Within optB88-vdW//rev-vdW-DF2, the reaction Ru(dmbd)(CO)2* → Ru(dmbd)(CO)* + CO* on Ru/Si-terminated CsCl-type RuSi(110) (dmbd: 2,3-dimethylbutadiene) (remark: this method puts whole depositions too far uphill) is found to have a reaction energy for separately adsorbed reactants and products of -0.48 eV.

Within r2SCAN+rVV10, the reaction AsCl3(g) → AsCl2* + Cl* (dissociative adsorption) at the two atoms of one dimer (bare Si and bare Si) on otherwise Cl-terminated Si(001)-(2×1) (A = 2.36 nm² per surface cell) (remark: not checked against measurements) is found to have an E(product) − E(separated reactants) of -2.82 eV.

Within r2SCAN+rVV10, the etch step (*CH2)2(*O)SiF + H(g) → (*CH2)(*O)SiF• + *CH3 (H• breaking the Si-C back bond, from the C side; CH2 in place of two of the site's O neighbours) on α-cristobalite SiO2(101) with 4.9 single silanols per nm² (1.63 nm² cell) (remark: not checked against measurements; the product probably lies well above its usual form) is found to have an energy of the product relative to the separated reactants of -0.28 eV.

MoO2Br2* → MoO2Br* + Br* on Mo(110) was studied in r2SCAN+rVV10//rev-vdW-DF2 (remark: this method puts whole depositions too far uphill), where its reaction energy for separately adsorbed reactants and products equals -0.24 eV.

Within r2SCAN+rVV10//rev-vdW-DF2, the reaction Ru(CH3C(CH)CHC(CH2)CH3)(EtCp)* → Ru(EtCp)* + CH3C(CH)CHC(CH2)CH3* on Ru(0001) (remark: this method puts whole depositions too far uphill) is found to have a reaction energy for separately adsorbed reactants and products of -0.40 eV.

*COOH → *CO + *OH on the Si-terminated (111) facet of NiSi2 was studied in r2SCAN+rVV10//rev-vdW-DF2 (remark: not checked against measurements), where its reaction energy for separately adsorbed reactants and products equals -0.43 eV.

the reaction Ir(chd)* → Ir* + chd* on Ir(211) (chd: 1,3-cyclohexadiene) was studied in RPBE//rev-vdW-DF2 (remark: this method puts whole depositions too far uphill), where its reaction energy for separately adsorbed reactants and products equals -0.21 eV.

The reaction H* + H* → H2(g) (recombinative desorption) at the two atoms of one dimer (Ge-H and Ge-H) on otherwise clean Si(001)-2×1, with its top two layers of Ge (A = 2.36 nm² per surface cell) was studied in r2SCAN+rVV10 (remark: not checked against measurements; other bonds change too; the surface rearranged as it relaxed), where its energy of reaction to the separated products equals 1.21 eV, its reaction energy to the adsorbed products, before desorption equals 1.13 eV and its desorption energy E_des (gaseous product) equals 0.08 eV.

Within rev-vdW-DF2//r2SCAN+rVV10, the etch step (*Ge)2GeCl2 + Cl(g) → (*Ge)GeCl3 + *Ge• (Cl• breaking the Ge-Ge back bond; once the site has reacted with 1 Cl2) on Ge(100)-(2×1), with one Cl on each dimer atom (1.28 nm² cell) (remark: not checked against measurements; includes the strain of a crowded layer; its electronic state is in doubt; the path was followed in a higher electronic state; without the halogen atom's spin-orbit coupling) is found to have an energy of the product relative to the separated reactants of -2.22 eV.

the reaction CF2C(O)CC(CF3)O* → CC(CF3)O* + CF2CO* on Rh(211) was studied in optB88-vdW//rev-vdW-DF2 (remark: not checked against measurements), where its reaction energy for separately adsorbed reactants and products equals -0.60 eV.

Within rev-vdW-DF2, Ru adatom formation via Ru(CH3NC(CH3)NCH2)* → Ru* + CH3NC(CH3)NCH2* on the Al-terminated (100) face of RuAl (remark: this method puts whole depositions too far uphill) is found to have a reaction energy for separately adsorbed reactants and products of 0.08 eV.

the formation of SiBr* and an adsorbed hydrogen atom from SiHBr* on silicon-terminated C49-type TiSi2(021) (Miller indices for a < c < b) was studied in r2SCAN+rVV10//rev-vdW-DF2 (remark: not checked against measurements), where its reaction energy for separately adsorbed reactants and products equals -0.50 eV.

CH3CH(CH2)NCHCNC(CH2)CH3(ads) → CH3CH(CH2)NCHCNC(CH2)CH2(ads) + H(ads) on Ni-terminated δ-Ni2Si(100) (axes b < a < c) was studied in rev-vdW-DF2 (remark: not checked against measurements), where its reaction energy for separately adsorbed reactants and products equals 0.32 eV.

Within RPBE//rev-vdW-DF2, the reaction Al(CH3CH(CH2)CH3)(Me-amd)* → Al(Me-amd)* + CH3CH(CH2)CH3* on Al/Ni-terminated NiAl(110) (Me-amd: N,N'-dimethylacetamidinate) (remark: this method puts whole depositions too far uphill) is found to have a reaction energy for separately adsorbed reactants and products of 0.38 eV.

Within rev-vdW-DF2, the Ti(CH3NCH2)* → Ti* + CH3NCH2* step on nitrogen/titanium-terminated TiN(100) (remark: this method puts whole depositions too far uphill) is found to have a reaction energy for separately adsorbed reactants and products of 1.61 eV.

Within r2SCAN+rVV10//rev-vdW-DF2, the reaction AlH(MeCp)* → Al(MeCp)* + H* on Al/Sc-terminated Al3Sc(111) (remark: this method puts whole depositions too far uphill) is found to have a reaction energy for separately adsorbed reactants and products of -0.24 eV.